Calculated properties

| Compound | Symmetry | System | Theory | Remark | Surface energy [J/m²] |
|---|---|---|---|---|---|
| Hf2GaN | R-3m | (11-20) surface, 4.8 Å film | PBEsol | - | 2.1 |
| Ti3Ni5 | P4/mmm | (110) surface, 4.3 Å film | PBEsol | - | 2.0 |
| trigonal SnPb₂S₂Se | P3̄m1, No. 164 | (101̄0) surface, 10.9 Å thick film | HISS | doubtful: it includes the strain energy of another functional's geometry | 0.3 |
| rhombohedral Au₃Pt | R3̄m, No. 166 | (112̄0) surface, 7.1 Å thick film | PET-OMat-S (machine-learned potential) | - | 1.1 |
| Cd3Hg2STe4 | P1 | (010) surface, 9.0 Å film | PBEsol | - | 0.2 |
| tetragonal In₂PBi | I4̄2d, No. 122 | (1 1 0) surface, 4.5 Å thick film | PBEsol | - | 0.4 |
| rhombohedral ScCsS₂ | R3m, No. 160 | (112̄0) surface, 13.4 Å thick film | LDA | doubtful: it includes the strain energy of another functional's geometry | 0.5 |
| Sc4AsTe3 | I4/mmm | (100) surface, 14.2 Å film | r2SCAN | - | 0.4 |
| rhombohedral Ca₂AsI | R3̄m, No. 166 | (112̄0) surface, 10.8 Å thick film | AM05 | doubtful: it includes the strain energy of another functional's geometry | 0.7 |
| Ca2LaIr | Pnma | (010) surface, 4.8 Å film | PET-MAD-S 1.6 (machine-learned potential) | - | 0.6 |
| Rb2VF2Br4 | I4/mmm | (100) surface, 11.2 Å film | PBEsol | - | 0.1 |
| tetragonal InAgAu | P4/nmm, No. 129 | (0 0 1) surface, 8.7 Å thick film | BEEF-vdW | doubtful: it includes the strain energy of another functional's geometry | 0.8 |
| tetragonal Ni₅Pd₂Fe | I4/mmm, No. 139 | (1 0 0) surface, 3.6 Å thick film | PBEsol | - | 2.3 |
| orthorhombic Au₅Hf | Cmmm, No. 65 | (0 1 0) surface, 18.1 Å thick film | vdW-DF-C09 | doubtful: it includes the strain energy of another functional's geometry | 1.6 |
| TiNi2Al5 | I4/mmm | (100) surface, 7.8 Å film | PET-OMat-S (machine-learned potential) | - | 1.7 |
| Sr2PdNiAs4 | Amm2 | (010) surface, 11.1 Å film | HSE06 | doubtful: it includes the strain energy of another functional's geometry | 0.8 |
| tetragonal Cu₂PSe₄ | I4̄2m, No. 121 | (1 0 1) surface, 14.5 Å thick film | SevenNet-l3i5 (machine-learned potential) | - | 0.1 |
| ScZnIn2 | Cmcm | (001) surface, 9.9 Å film | HSE06 | doubtful: it includes the strain energy of another functional's geometry | 0.8 |
| wurtzite BP | P63mc | (10-10) surface, 8.3 Å film | r2SCAN | - | 1.6 |
| orthorhombic CuNiRu | Imm2, No. 44 | (0 1 0) surface, 7.2 Å thick film | PBEsol | - | 2.4 |
| HfZr2Zn3 | P4/mmm | (110) surface, 9.3 Å film | r2SCAN | - | 1.9 |
| Y3MnAl3Si2 | P-62m | (10-10) surface, 11.8 Å film | HSE06 | not the ground state; doubtful: it includes the strain energy of another functional's geometry | 1.4 |
| hexagonal Ti₄C₂SSe | P6̄m2, No. 187 | (112̄0) surface, 6.4 Å thick film | HSE06 | doubtful: it includes the strain energy of another functional's geometry | 2.2 |
| NiSiSe | Pca21 | (100) surface, 8.5 Å film | r2SCAN | - | 0.8 |